First-principles data

## Rb2SrPa2O7 (space group I4/mmm)
r2SCAN results
Vzz(Rb): -0.71 ×10²¹ V/m²
EFG asymmetry parameter η at the Rb site: 0.00
absolute value of eQV_zz/h at the rubidium nucleus: 2.28 MHz
highest NQR transition frequency for Rb: 1.14 MHz
Vzz(Sr): -0.186 ×10²¹ V/m²
EFG asymmetry parameter η at the Sr site: 0.00

## NbGa (space group Cmcm)
r2SCAN results
Vzz(Nb): 2.46 ×10²¹ V/m²
EFG asymmetry parameter η at the Nb site: 0.09
absolute value of eQV_zz/h at the niobium nucleus: 19.0 MHz
highest NQR transition frequency for Nb: 3.17 MHz
Vzz(Ga): -0.67 ×10²¹ V/m²
EFG asymmetry parameter η at the Ga site: 0.50

## K3Lu(PO4)2 (space group P21/m)
r2SCAN results
Vzz(Lu): 9.25 ×10²¹ V/m²
EFG asymmetry parameter η at the Lu site: 0.58
absolute value of eQV_zz/h at the lutetium nucleus: 780 MHz
highest NQR transition frequency for Lu: 161 MHz

## Fr2AgInF6 (space group Fm-3m)
r2SCAN results
Vzz(Fr): 0.00 ×10²¹ V/m²
Vzz(Ag): 0.00 ×10²¹ V/m²
Vzz(In): 0.00 ×10²¹ V/m²
Vzz(F): 9.46 ×10²¹ V/m²
EFG asymmetry parameter η at the F site: 0.00